Simulation summary

CH3CH2I(ads) → CH2CH2I(ads) + H(ads) on Mo(110) at a F precoverage of 10.7 nm⁻², 1.12 nm² surface supercell by harmonic transition-state theory on rev-vdW-DF2 (remark: this method missed its lab check on clean surfaces' barriers; the layer has a lower arrangement that the search missed; the barrier may be too high, as the path starts above the reactants' lowest state; the layer rearranges into a higher form than its reference, and a lower one may exist) -> log10(k1/s⁻¹), forward step, T = 200 °C 3.2, log10(k1/s⁻¹), forward step, T = 300 °C 4.7, log10(k1/s⁻¹), forward step, T = 400 °C 5.8
the reaction AlH3(N(CH3)3)* → AlH2(N(CH3)3)* + H* on Al/Ni-terminated NiAl(110) precovered with 0.6 iPr-amd per nm², 1.64 nm² cell, iPr-amd: N,N'-diisopropylacetamidinate by harmonic transition-state theory on RPBE//rev-vdW-DF2 (remark: may be too fast, as any rise to the separated fragments isn't counted) -> log10(k1/s⁻¹), forward step, T = 200 °C 12.5, log10(k1/s⁻¹), forward step, T = 300 °C 12.6, log10(k1/s⁻¹), forward step, T = 400 °C 12.7, log10(reaction probability per collision from the gas) at 300 °C, site blocking by the layer ignored 0.0
the reaction Ru(Me-amd)2(CO)2* → Ru(Me-amd)(CO)2* + Me-amd* on Al-terminated RuAl(100) precovered with 1.9 CH3CH(CH2)CH3 per nm², 1.61 nm² cell, Me-amd: N,N'-dimethylacetamidinate by harmonic transition-state theory on RPBE//rev-vdW-DF2 (remark: the barrier may be far too high, as the path may not begin at the reactant's lowest pose; DFT didn't follow the whole path; may be too fast, as any rise to the separated fragments isn't counted; the reactant is unbound in this method, so this means little) -> log10(k1/s⁻¹), forward step, T = 200 °C 3.1, log10(k1/s⁻¹), forward step, T = 300 °C 4.7, log10(k1/s⁻¹), forward step, T = 400 °C 5.8
elementary step CH3C(CH)OH* + * → CH3C(CH)O* + H* on Ir(100) by harmonic transition-state theory on RPBE//rev-vdW-DF2 -> log10(k1/s⁻¹), forward step, T = 200 °C 10.4, log10(k1/s⁻¹), forward step, T = 300 °C 10.9, log10(k1/s⁻¹), forward step, T = 400 °C 11.3, log10(k_rev/s⁻¹) at 300 °C, per site at unit coverages 3.9
elementary step CH2CHCH2O* + * → CH2CHCH2* + O* on Ni(111) by harmonic transition-state theory on rev-vdW-DF2 (remark: this method missed its lab check on barriers) -> log10(k1/s⁻¹), forward step, T = 200 °C 8.5, log10(k1/s⁻¹), forward step, T = 300 °C 9.3, log10(k1/s⁻¹), forward step, T = 400 °C 9.9, log10(k_rev/s⁻¹) at 300 °C, per site at unit coverages 2.4
SiH2CH3–H bond-breaking step SiH3CH3* → SiH2CH3* + H* on Si-terminated CoSi2(111) with 6.3 CH2CHCH2 nm⁻² preadsorbed, 1.12 nm² surface supercell by harmonic transition-state theory on optB88-vdW//rev-vdW-DF2 (remark: the same calculation in rev-vdW-DF2 missed its lab check on clean surfaces' barriers; the surface itself rearranges; the search may have missed a lower arrangement of the layer; no saddle was found on the path) -> log10(k1/s⁻¹), forward step, T = 200 °C -11.0, log10(k1/s⁻¹), forward step, T = 300 °C -7.0, log10(k1/s⁻¹), forward step, T = 400 °C -4.2, log10(reaction probability per collision from the gas) at 300 °C, site blocking by the layer ignored -18.1
reaction Ru(cymene)(chd)* → Ru(chd)* + cymene* on Ru(10-15) precovered with 5.9 CO per nm², 1.69 nm² cell, chd: 1,3-cyclohexadiene, cymene: p-cymene by harmonic transition-state theory on RPBE//rev-vdW-DF2 (remark: an adsorbate's ring lies on the surface, and has nearly left its metal; the barrier may be too high, as the path starts above the reactants' lowest state; only an estimate, as no saddle converged; may be too fast, as any rise to the separated fragments isn't counted; the reactant is unbound in this method, so this means little) -> log10(k1/s⁻¹), forward step, T = 200 °C -2.9, log10(k1/s⁻¹), forward step, T = 300 °C 0.0, log10(k1/s⁻¹), forward step, T = 400 °C 2.0
the reaction Rh(acac)(cod)* → Rh(acac)* + cod* on Rh(111) precovered with 23.5 B per nm², 1.57 nm² cell, acac: acetylacetonate, cod: 1,5-cyclooctadiene by harmonic transition-state theory on optB88-vdW//rev-vdW-DF2 (remark: the same calculation in rev-vdW-DF2 missed its lab check on clean surfaces' barriers; the surface itself rearranges; an adsorbed state may be short-lived; the layer has a lower arrangement that the search missed; the barrier may be far too high, as the path may not begin at the reactant's lowest pose; the layer rearranges into a higher form than its reference, and a lower one may exist; the search may have missed a lower arrangement of the layer; the path may rise further; only an estimate, as no saddle converged; may be too fast, as any rise to the separated fragments isn't counted) -> log10(k1/s⁻¹), forward step, T = 200 °C 5.4, log10(k1/s⁻¹), forward step, T = 300 °C 6.8, log10(k1/s⁻¹), forward step, T = 400 °C 7.7
reaction Hf(N(CH3)2)3(Cp)* + H* → Hf(N(CH3)2)2(Cp)* + HN(CH3)2* on Hf/N-terminated HfN(100) by harmonic transition-state theory on optB88-vdW//rev-vdW-DF2 (remark: the same calculation in rev-vdW-DF2 missed its lab check on barriers; a lower path, on which other bonds change too, may exist; only an estimate, as no saddle converged) -> log10 k_fwd (s⁻¹ per site, unit coverages) at 200 °C -17.3, log10 k_fwd (s⁻¹ per site, unit coverages) at 300 °C -11.6, log10 k_fwd (s⁻¹ per site, unit coverages) at 400 °C -7.7, log10(k_rev/s⁻¹) at 300 °C, per site at unit coverages -14.5
dissociation of Ti(CH3)Cl3* into TiCl3* and CH3* on the Al-terminated Al3Ti(110) slab precovered by CH3CH(CH2)CH3 at 3.6 per nm², 1.4 nm² surface supercell by harmonic transition-state theory on RPBE//rev-vdW-DF2 (remark: the barrier may be too high, as the path starts above the reactants' lowest state; the layer rearranges into a higher form than its reference, and a lower one may exist; a lower path may have been missed; DFT didn't follow the whole path; may be too fast, as any rise to the separated fragments isn't counted; the reactant is unbound in this method, so this means little) -> log10(k1/s⁻¹), forward step, T = 200 °C -15.2, log10(k1/s⁻¹), forward step, T = 300 °C -10.6, log10(k1/s⁻¹), forward step, T = 400 °C -7.4
elementary step Zn(Me-amd)* → Zn* + Me-amd* on the Co(0001) surface, Me-amd: N,N'-dimethylacetamidinate by harmonic transition-state theory on rev-vdW-DF2 (remark: this method missed its lab check on barriers; the saddle has no imaginary mode on a rigid slab) -> log10(k1/s⁻¹), forward step, T = 200 °C 11.5, log10(k1/s⁻¹), forward step, T = 300 °C 11.5, log10(k1/s⁻¹), forward step, T = 400 °C 11.5, log10(k_rev/s⁻¹) at 300 °C, per site at unit coverages 7.3
reaction Cu(Me-amd)* → Cu* + Me-amd* on Al-terminated θ-CuAl2(001) precovered with 2.2 Me-amd per nm², 1.83 nm² cell, Me-amd: N,N'-dimethylacetamidinate by harmonic transition-state theory on RPBE//rev-vdW-DF2 (remark: the surface itself rearranges; it may split as it lands; the layer has a lower arrangement that the search missed; the saddle has no imaginary mode on a rigid slab; may be too fast, as any rise to the separated fragments isn't counted) -> log10(k1/s⁻¹), forward step, T = 200 °C 13.0, log10(k1/s⁻¹), forward step, T = 300 °C 13.1, log10(k1/s⁻¹), forward step, T = 400 °C 13.1
the reaction SiHCl3* → SiHCl2* + Cl* on Ru/Si-terminated CsCl-type RuSi(110) precovered with 3.1 PF3 per nm², 0.97 nm² cell by harmonic transition-state theory on RPBE//rev-vdW-DF2 (remark: the path may rise further; only an estimate, as no saddle converged; the reactant is unbound in this method, so this means little) -> log10(k1/s⁻¹), forward step, T = 200 °C -1.3, log10(k1/s⁻¹), forward step, T = 300 °C 0.9, log10(k1/s⁻¹), forward step, T = 400 °C 2.5
elementary step SiHBr2* + * → SiBr2* + H* on W(110) by harmonic transition-state theory on rev-vdW-DF2 (remark: this method missed its lab check on barriers; a reactant or product has no intact minimum; further bonds break past the saddle) -> log10(k1/s⁻¹), forward step, T = 200 °C 12.7, log10(k1/s⁻¹), forward step, T = 300 °C 12.8, log10(k1/s⁻¹), forward step, T = 400 °C 13.0
surface reaction Si3H8* + F* ⟶ SiH3SiH2SiH2* + HF* over Si-terminated Mo3Si(110) with 14.8 nm⁻² of preadsorbed F, 1.35 nm² surface supercell by harmonic transition-state theory on r²SCAN+rVV10//rev-vdW-DF2 (remark: the same calculation in rev-vdW-DF2 missed its lab check on clean surfaces' barriers; the surface itself rearranges; the layer rearranges into a lower form than its reference; it may split as it lands; the layer has a lower arrangement that the search missed; the barrier may be too high, as the path starts above the reactants' lowest state; the layer rearranges into a higher form than its reference, and a lower one may exist; may include a further rebuilding of the surface) -> log10 k_fwd (s⁻¹ per site, unit coverages) at 200 °C -13.4, log10 k_fwd (s⁻¹ per site, unit coverages) at 300 °C -9.3, log10 k_fwd (s⁻¹ per site, unit coverages) at 400 °C -6.4
reaction Sc(Me-amd)Cp2* → Sc(CH3NC(CH3)NCH2)Cp2* + H* on Al/Sc-terminated Al3Sc(111) precovered with 10.3 Sc per nm², 2.03 nm² cell, Me-amd: N,N'-dimethylacetamidinate by harmonic transition-state theory on RPBE//rev-vdW-DF2 (remark: the program warned about an electronic state; an adsorbate's ring lies on the surface, and has nearly left its metal; an adsorbed state may be short-lived; it may split as it lands; may be too fast, as any rise to the separated fragments isn't counted; further bonds break past the saddle) -> log10(k1/s⁻¹), forward step, T = 200 °C 12.0, log10(k1/s⁻¹), forward step, T = 300 °C 12.2, log10(k1/s⁻¹), forward step, T = 400 °C 12.3
dissociation of adsorbed Mo(CO)5 into adsorbed Mo(CO)4 and CO on the Si-terminated Mo5Si3(110) surface by harmonic transition-state theory on rev-vdW-DF2 (remark: this method missed its lab check on barriers; a ligand is bound by another atom than usual) -> log10(k1/s⁻¹), forward step, T = 200 °C 5.0, log10(k1/s⁻¹), forward step, T = 300 °C 6.4, log10(k1/s⁻¹), forward step, T = 400 °C 7.4
reaction Ti(Cp)* → Ti(cyclo[CCHCHCHCH])* + H* on Si/Ti-terminated Ti5Si3(0001) by harmonic transition-state theory on rev-vdW-DF2 (remark: this method missed its lab check on barriers) -> log10(k1/s⁻¹), forward step, T = 200 °C 5.8, log10(k1/s⁻¹), forward step, T = 300 °C 6.9, log10(k1/s⁻¹), forward step, T = 400 °C 7.7
reaction Ta((CH3)3CN)(N(CH3)2)2(NH)* + H* → Ta((CH3)3CN)(N(CH3)2)(NH)* + HN(CH3)2* on N-terminated ε-TaN(10-11) by harmonic transition-state theory on r²SCAN+rVV10//rev-vdW-DF2 (remark: the same calculation in rev-vdW-DF2 missed its lab check on barriers) -> log10 k_fwd (s⁻¹ per site, unit coverages) at 200 °C -9.8, log10 k_fwd (s⁻¹ per site, unit coverages) at 300 °C -5.9, log10 k_fwd (s⁻¹ per site, unit coverages) at 400 °C -3.1, log10(k_rev/s⁻¹) at 300 °C, per site at unit coverages -9.7
reaction H2* → 2 H* on Si-terminated tetragonal WSi2(112) precovered with 12.1 Si per nm², 1.24 nm² surface supercell by harmonic transition-state theory on RPBE//rev-vdW-DF2 (remark: the surface itself rearranges) -> log10(k1/s⁻¹), forward step, T = 200 °C -1.3, log10(k1/s⁻¹), forward step, T = 300 °C 0.6, log10(k1/s⁻¹), forward step, T = 400 °C 1.9, log10(k_rev/s⁻¹) at 300 °C, per site at unit coverages 0.4, log10 of the probability of reaction per surface impingement from the gas at 300 °C -11.9
dissociation of adsorbed SiH3N(CH3)2 into adsorbed SiH2N(CH3)2 and adsorbed H on Si-terminated MnP-type RhSi(011) (axes b < a < c) precovered with 12.6 Si atoms/nm², 1.58 nm² surface supercell by harmonic transition-state theory on r²SCAN+rVV10//rev-vdW-DF2 (remark: the same calculation in rev-vdW-DF2 missed its lab check on clean surfaces' barriers; the search may have missed a lower arrangement of the layer; may be too fast, as any rise to the separated fragments isn't counted) -> log10(k1/s⁻¹), forward step, T = 200 °C 9.0, log10(k1/s⁻¹), forward step, T = 300 °C 9.5, log10(k1/s⁻¹), forward step, T = 400 °C 9.9, log10 of the probability of reaction per surface impingement from the gas at 300 °C -0.5
reaction AlH(Cp)* → Al(Cp)* + H* on Al-terminated Ni2Al3(10-11) by harmonic transition-state theory on rev-vdW-DF2 (remark: this method missed its lab check on barriers) -> log10(k1/s⁻¹), forward step, T = 200 °C 11.2, log10(k1/s⁻¹), forward step, T = 300 °C 11.8, log10(k1/s⁻¹), forward step, T = 400 °C 12.2, log10(k_rev/s⁻¹) at 300 °C, per site at unit coverages 10.1
H loss from adsorbed Si2H6 to give SiH3SiH2* and H* on the Ni/Si termination of NiSi(111) after preadsorption of 6.9 Cl atoms nm⁻², 1.16 nm² surface supercell by harmonic transition-state theory on rev-vdW-DF2 (remark: this method missed its lab check on clean surfaces' barriers; the surface itself rearranges) -> log10(k1/s⁻¹), forward step, T = 200 °C 10.4, log10(k1/s⁻¹), forward step, T = 300 °C 10.7, log10(k1/s⁻¹), forward step, T = 400 °C 10.9
surface reaction CH2* → CH* + H* over η2-CuAl(001) (Al/Cu termination, b < c < a setting) by harmonic transition-state theory on rev-vdW-DF2 (remark: this method missed its lab check on barriers) -> log10(k1/s⁻¹), forward step, T = 200 °C -2.5, log10(k1/s⁻¹), forward step, T = 300 °C 0.2, log10(k1/s⁻¹), forward step, T = 400 °C 2.2, log10(k_rev/s⁻¹) at 300 °C, per site at unit coverages 3.5
SiH4* + F* → SiH3* + HF* reaction on the (131) facet of C54-phase TiSi2 (Si/Ti-terminated, a < b < c) by harmonic transition-state theory on rev-vdW-DF2 (remark: this method missed its lab check on barriers; a lower path, on which other bonds change too, may exist) -> log10 k_fwd (s⁻¹ per site, unit coverages) at 200 °C -6.5, log10 k_fwd (s⁻¹ per site, unit coverages) at 300 °C -3.1, log10 k_fwd (s⁻¹ per site, unit coverages) at 400 °C -0.7, log10(k_rev/s⁻¹) at 300 °C, per site at unit coverages 4.4
reaction AlCl* + H* → Al* + HCl* on Al-terminated D023-ZrAl3(110) by harmonic transition-state theory on RPBE//rev-vdW-DF2 (remark: only an estimate, as no saddle converged) -> log10 k_fwd (s⁻¹ per site, unit coverages) at 200 °C -6.1, log10 k_fwd (s⁻¹ per site, unit coverages) at 300 °C -2.6, log10 k_fwd (s⁻¹ per site, unit coverages) at 400 °C -0.1, log10(k_rev/s⁻¹) at 300 °C, per site at unit coverages 8.7
cleavage of SiCl4* into SiCl3* + Cl* on a tetragonal MoSi2(112) slab terminated by Si and pre-covered by 1.8 C6H6 per nm², 1.65 nm² surface supercell by harmonic transition-state theory on r²SCAN+rVV10//rev-vdW-DF2 (remark: the same calculation in rev-vdW-DF2 missed its lab check on clean surfaces' barriers; may be too fast, as any rise to the separated fragments isn't counted) -> log10(k1/s⁻¹), forward step, T = 200 °C 3.6, log10(k1/s⁻¹), forward step, T = 300 °C 5.1, log10(k1/s⁻¹), forward step, T = 400 °C 6.1, log10(reaction probability per collision from the gas) at 300 °C, site blocking by the layer ignored -6.2
reaction IrCl(CO)3* → IrCl(CO)2* + CO* on Si-terminated IrSi(011) (axes b < a < c) precovered with 7.6 I per nm², 1.57 nm² surface supercell by harmonic transition-state theory on rev-vdW-DF2 (remark: this method missed its lab check on clean surfaces' barriers; no saddle was found on the path; may be too fast, as any rise to the separated fragments isn't counted) -> log10(k1/s⁻¹), forward step, T = 200 °C 7.7, log10(k1/s⁻¹), forward step, T = 300 °C 9.1, log10(k1/s⁻¹), forward step, T = 400 °C 10.1, log10(reaction probability per collision from the gas) at 300 °C, site blocking by the layer ignored -3.4